ZrN (100) surface, bare before adsorption, with 4.8 × 10¹⁴ Cl atoms/cm² adsorbed, surface area of 0.84 nm² per cell | r2SCAN+rVV10 | avg. Bader partial charge, added Cl on 1 Zr -0.66 e | ⟨d(Cl–Zr)⟩ for added Cl bonded to 1 Zr 2.391 angstrom
a rearranged form of hydroxylated tetragonal SrTiO3(001), SrO-ended, with OH that bridge two Sr and lattice OH, after adsorbing 6.6 HCl per nm², 1.21 nm² cell | r2SCAN+rVV10 (remark: a rebuilt layer, which a real surface needn't reach) | avg. Bader partial charge, added Cl on 1 Sr -0.80 e | ⟨d(Cl–Sr)⟩ for added Cl bonded to 1 Sr 2.827 angstrom
initially bare hexagonal La2O3(0001), after adsorbing 0.8 HCl per nm², 1.20 nm² cell | r2SCAN+rVV10 | avg. Bader partial charge, added Cl on 2 La -0.79 e | ⟨d(Cl–La)⟩ for added Cl bonded to 2 La 3.008 angstrom
C54-TiSi2(001), restructured from the clean surface, after adsorbing 30.6 F per nm², surface area of 1.57 nm² per cell | r2SCAN+rVV10 (remark: a rebuilt layer, which a real surface needn't reach) | avg. Bader partial charge, added F on 1 Si -0.85 e | ⟨d(F–Si)⟩ for added F bonded to 1 Si 1.579 angstrom
initially adsorbate-free CoSi2(111) with an outermost Si-Co-Si trilayer, bearing 3.6 adsorbed Br atoms per nm², surface area of 1.10 nm² per cell | r2SCAN+rVV10 | mean net Bader charge of added Br with 1 Co and 1 Si neighbors -0.54 e | avg. Br–Co bond length, added Br coordinated by 1 Co and 1 Si atoms 2.532 angstrom | mean Br-Si bond length for added Br bonded to 1 Co and 1 Si 2.353 angstrom
clean Nb(110) surface after uptake of 13.0 F atoms/nm², surface area of 0.92 nm² per cell | r2SCAN+rVV10 | avg. Bader partial charge, added F on 3 Nb -0.75 e | ⟨d(F–Nb)⟩ for added F bonded to 3 Nb 2.226 angstrom
initially clean anatase TiO2(001) after substitution of 3.1 O atoms per nm², each by 2 F, surface area of 1.28 nm² per cell | r2SCAN+rVV10 (remark: the starting surface has a lower form) | avg. Bader partial charge, added F on 1 Ti -0.59 e | ⟨d(F–Ti)⟩ for added F bonded to 1 Ti 1.751 angstrom
(10-10) face of β-Si3N4 (4.5 NH2 + 4.5 NH per nm²) after adsorption of 1.5 HF per nm², surface area of 1.32 nm² per cell | r2SCAN+rVV10 | avg. Bader partial charge, added F on 1 Si -0.89 e | ⟨d(F–Si)⟩ for added F bonded to 1 Si 1.618 angstrom
clean Al(100) surface after uptake of 18.9 S atoms/nm², surface area of 1.27 nm² per cell | r2SCAN+rVV10 (remark: a rebuilt layer, which a real surface needn't reach) | avg. Bader partial charge, added S on 3 Al -1.57 e | ⟨d(S–Al)⟩ for added S bonded to 3 Al 2.320 angstrom
partially F-substituted Ge(111):H (one H per top Ge atom, 2.4 H nm⁻² exchanged for F), surface area of 1.25 nm² per cell | r2SCAN+rVV10 | avg. Bader partial charge, added F on 1 Ge -0.72 e | ⟨d(F–Ge)⟩ for added F bonded to 1 Ge 1.762 angstrom
hydroxylated monoclinic ZrO2(001), with 7.5 bridging OH per nm², after adsorbing 1.9 HF per nm², 1.07 nm² cell | r2SCAN+rVV10 | avg. Bader partial charge, added H on 1 O 0.61 e | ⟨d(H–O)⟩ for added H bonded to 1 O 0.964 angstrom
AlN(10-10) passivated by one NH2 on each outermost Al and one H on each outermost N, after replacing 2.2 NH2 per nm² by Br, surface area of 0.93 nm² per cell | r2SCAN+rVV10 | avg. Bader partial charge, added Br on 1 Al -0.79 e | ⟨d(Br–Al)⟩ for added Br bonded to 1 Al 2.344 angstrom
GaN(0001) with three F for every four top Ga atoms, after adsorption of 1.0 HF per nm², surface area of 1.05 nm² per cell | r2SCAN+rVV10 (remark: the polar slab has an unscreened field) | avg. Bader partial charge, added H on 1 F 0.74 e | ⟨d(H–F)⟩ for added H bonded to 1 F 1.077 angstrom
hydroxylated MgO(111) with 13.1 bridging OH/nm², plus 4.4 adsorbed HCl/nm², surface area of 0.92 nm² per cell | r2SCAN+rVV10 (remark: a rebuilt layer, which a real surface needn't reach) | avg. Bader partial charge, added H on 1 O 0.63 e | ⟨d(H–O)⟩ for added H bonded to 1 O 1.014 angstrom
clean Co(0001) surface after uptake of 4.8 H atoms/nm², surface area of 0.63 nm² per cell | r2SCAN+rVV10 | mean Bader charge (added H bonded to 3 Co, in an hcp hollow) -0.36 e | mean H-Co bond length (added H bonded to 3 Co, in an hcp hollow) 1.745 Å
originally bare rutile-type GeO2(110) slab with 3.7 O nm⁻² removed and 2 Br added in place of each, surface area of 1.07 nm² per cell | r2SCAN+rVV10 (remark: a rebuilt layer, which a real surface needn't reach; sensitive to the slab's thickness; this coverage is unstable against its neighbours, or a lower structure was missed) | avg. Bader partial charge, added Br on 1 Ge -0.41 e | ⟨d(Br–Ge)⟩ for added Br bonded to 1 Ge 2.318 angstrom
initially pristine α-MoO3(010) with HCl adsorbed at 0.8 nm⁻², surface area of 1.29 nm² per cell | r2SCAN+rVV10 (remark: the slab may be too thin) | avg. Bader partial charge, added Cl on 1 H -0.30 e | ⟨d(Cl–H)⟩ for added Cl bonded to 1 H 1.283 angstrom